Simulation summary

PET-OMat-S (machine-learned potential) predicts that the neutral V_{Sn} defect (site 2 of 2) in SnC (P6₃mc) (32-atom cell, Sn-rich) has a formation energy of 5.85 eV.